Calculated properties

Crystal	Space group	System	Functional	Remark	Result
tetragonal Y2IrPdC	P4/mmm	-	HISS	-	density of states within about 0.4 eV of the Fermi level 0.316 states/eV per atom
V7Ni6	R-3m	-	r2SCAN+rVV10	-	density of states within about 0.4 eV of the Fermi level 1.155 states/eV per atom
trigonal Pt5Se6Te4	P-3m1	In_Pt defect (next to 3 Se and 3 Te), 1/20 substitution	rVV10	-	density of states within about 0.4 eV of the Fermi level 0.358 states/eV per atom
Y2Pt3Cu	P63/mmc	La substituting for Y, 1 in 12	HSEsol	-	density of states within about 0.4 eV of the Fermi level 0.313 states/eV per atom
rhombohedral InSnSb2	R-3m	Mg_In defect, 1/7 substitution	GGA-PBEsol	-	density of states within about 0.4 eV of the Fermi level 0.525 states/eV per atom
Ge2C	P21	neutral Ge vacancy (next to 2 C), 24-atom cell	LAK	-	density of states within about 0.4 eV of the Fermi level 0.177 states/eV per atom
tetragonal Mg2Ag2In	P4/mbm	-	HSE	doubtful	density of states within about 0.4 eV of the Fermi level 0.229 states/eV per atom
orthorhombic W4PtCuAl10	Fmmm	-	HSE	-	density of states within about 0.4 eV of the Fermi level 0.226 states/eV per atom
cubic FeCo2Ga	Fm-3m	Hg_Ga defect, 1/8 substitution	GGA-PBEsol	-	density of states within about 0.4 eV of the Fermi level 0.510 states/eV per atom; spin polarisation near the Fermi level -8.78 %; net spin moment of the cell 39.54 μB; largest spin moment on one atom 2.787 μB
tetragonal Os2PO5	I41/amd	-	r²SCAN	-	density of states within about 0.4 eV of the Fermi level 0.092 states/eV per atom
monoclinic tantalum ditelluride	C2/m	-	BEEF-vdW	-	density of states within about 0.4 eV of the Fermi level 0.422 states/eV per atom
hexagonal SrPd6Si4	P-6m2	Pt_Pd defect (12-fold site), 1/18 substitution	r2SCAN+SOC	-	density of states within about 0.4 eV of the Fermi level 0.355 states/eV per atom
trigonal Zr6PdSn2	P31m	-	HISS	-	density of states within about 0.4 eV of the Fermi level 0.627 states/eV per atom
tetragonal TiTa2Fe3	P4/mmm	-	OFR2	-	density of states within about 0.4 eV of the Fermi level 0.713 states/eV per atom; spin polarisation near the Fermi level 58.13 %; largest spin moment on one atom 1.236 μB
cubic PrRu4As12	Im-3	-	MS0	-	density of states within about 0.4 eV of the Fermi level 0.481 states/eV per atom; spin polarisation near the Fermi level 48.96 %; largest spin moment on one atom 2.044 μB
orthorhombic W2MoReS8	Imm2	Ta_W defect, 1/4 substitution	SG4	doubtful: the average over energy may be far from the value at the Fermi level itself, and can even change the other way	density of states within about 0.4 eV of the Fermi level 0.317 states/eV per atom